Computed values

## Sn2GePb5 (Cmm2), +1% biaxial strain in the (001) plane
PET-OMAD-S (machine-learned potential) results
strain-induced change in total energy: 0.764 meV per atom
mean in-plane normal stress in the tension-positive convention: 0.323 GPa

## HfTeSe (C2/m), +1.5% biaxial strain parallel to (100), zero out-of-plane strain
r2SCAN+D3(BJ) results
strain-induced change in total energy: 4.588 meV per atom
mean in-plane normal stress in the tension-positive convention: 1.706 GPa

## TeO3 (R-3c), -3% biaxial strain in the (11-20) plane
optB88-vdW results
strain-induced change in total energy: 18.98 meV per atom
mean in-plane normal stress in the tension-positive convention: -8.585 GPa

## Fe$_{2}$BiSbO$_{8}$ (Immm), +2.4% strain along [100], no Poisson relaxation
SevenNet-0 (machine-learned potential) results
strain-induced change in total energy: 6.549 meV per atom
uniaxial normal stress (compression negative): 7.049 GPa

## Mg$_{6}$TiO$_{8}$ (Fm$\bar{3}$m), under uniaxial strain of +0.75% in the [001] direction
rigid-ion Morse (force field) results
strain-induced change in total energy: 0.303 meV per atom
uniaxial normal stress (compression negative): 1.239 GPa

## Al4N2PSb (Pm), +1% uniaxial strain along [001]
SevenNet-0 (machine-learned potential) results
strain-induced change in total energy: 0.447 meV per atom
uniaxial normal stress (compression negative): 0.852 GPa

## zincblende aluminium antimonide, biaxial ε$_{∥}$ = +0.8%, (110) plane
PET-OMat-S (machine-learned potential) results
strain-induced change in total energy: 1.306 meV per atom
mean in-plane normal stress in the tension-positive convention: 0.837 GPa

## CsRb$_{2}$MgBr$_{5}$ (Immm), biaxial ε$_{∥}$ = -0.75%, (100) plane
r2SCAN+D3(BJ) results
strain-induced change in total energy: 0.527 meV per atom
mean in-plane normal stress in the tension-positive convention: -0.317 GPa

## In$_{4}$AlPAs$_{4}$ (Imm2), under uniaxial strain of +1% in the [100] direction
r2SCAN+D4 results
strain-induced change in total energy: 0.718 meV per atom
uniaxial normal stress (compression negative): 0.867 GPa

## Ga$_{5}$PAs$_{3}$Sb (R3m), under uniaxial strain of +2.25% in the [11$\bar{2}$0] direction
N12 results
strain-induced change in total energy: 3.234 meV per atom
uniaxial normal stress (compression negative): 2.167 GPa

## InAl$_{2}$P$_{2}$Sb (Cm), +2.4% strain along [100], no Poisson relaxation
r2SCAN results
strain-induced change in total energy: 6.014 meV per atom
uniaxial normal stress (compression negative): 3.203 GPa

## BrCl (Cmcm), +1% biaxial strain in the (100) plane
PBEsol+D4 results
remark: doubtful: it relaxed to a cell whose proportions differ from the given one's by over 8%
strain-induced change in total energy: 0.549 meV per atom
mean in-plane normal stress in the tension-positive convention: 0.311 GPa

## Ba$_{2}$Ga$_{2}$TaNbO$_{10}$ (P$\bar{1}$), biaxial ε$_{∥}$ = -1.2%, (001) plane
PBEsol results
strain-induced change in total energy: 2.112 meV per atom
mean in-plane normal stress in the tension-positive convention: -2.035 GPa

## tetradymite (Bi$_{2}$Te$_{2}$S) (R$\bar{3}$m), under uniaxial strain of -1% in the [11$\bar{2}$0] direction
rVV10 results
strain-induced change in total energy: 0.564 meV per atom
uniaxial normal stress (compression negative): -0.549 GPa

## Ca4MgTe5 (Immm), -1% biaxial strain in the (001) plane
LDA results
strain-induced change in total energy: 1.752 meV per atom
mean in-plane normal stress in the tension-positive convention: -0.962 GPa

## KNaPb$_{2}$Br$_{6}$ (R3), under uniaxial strain of +0.8% in the [1$\bar{1}$00] direction
r2SCAN results
strain-induced change in total energy: 0.089 meV per atom
uniaxial normal stress (compression negative): 0.100 GPa

## ZnTe (zinc telluride) (P6$_{4}$22), biaxial ε$_{∥}$ = +1.2%, (11$\bar{2}$0) plane
BEEF-vdW results
strain-induced change in total energy: 1.951 meV per atom
mean in-plane normal stress in the tension-positive convention: 1.004 GPa

## 2H-zinc monosulfide, shear strain of +4.5% between the [1$\bar{1}$00] and [0001] directions
PBEsol results
strain-induced change in total energy: 3.450 meV per atom
shear component of the stress tensor: 1.279 GPa

## Al$_{2}$BAs$_{3}$ (P3m1), +3% biaxial strain parallel to (0001), zero out-of-plane strain
PBEsol results
strain-induced change in total energy: 19.45 meV per atom
mean in-plane normal stress in the tension-positive convention: 4.966 GPa

## zincblende indium monophosphide (F$\bar{4}$3m), shear strain of +3.6% between the [001] and [110] directions
PBEsol results
strain-induced change in total energy: 4.456 meV per atom
shear component of the stress tensor: 1.558 GPa

## NbTe$_{2}$Br$_{2}$ (P$\bar{1}$), biaxial ε$_{∥}$ = +4.5%, (001) plane
r2SCAN+D3(BJ) results
strain-induced change in total energy: 31.97 meV per atom
mean in-plane normal stress in the tension-positive convention: 3.570 GPa

## NaScBi$_{2}$O$_{6}$ (R3), biaxial ε$_{∥}$ = +3%, (0001) plane
MACE-MPA-0 (machine-learned potential) results
strain-induced change in total energy: 15.51 meV per atom
mean in-plane normal stress in the tension-positive convention: 5.519 GPa

## InAl3P2Sb2 (Cm), +0.75% shear strain between [010] and [001]
PBEsol results
strain-induced change in total energy: 0.142 meV per atom
shear component of the stress tensor: 0.236 GPa

## LiIBr2 (P63/mmc), +2% uniaxial strain along [1-100]
r2SCAN results
strain-induced change in total energy: 0.694 meV per atom
uniaxial normal stress (compression negative): 0.344 GPa